Calculated properties

| crystal | space group | method | calculated band gap [eV] | lab value |
|---|---|---|---|---|
| BAl2N3 | P3m1 | HSE06@PBE | 4.3 | - |
| CdS | P6_3mc | HSE06@PBE | 2.1 | CdS (sphalerite, F-43m): band gap 2.42 eV (298 K) |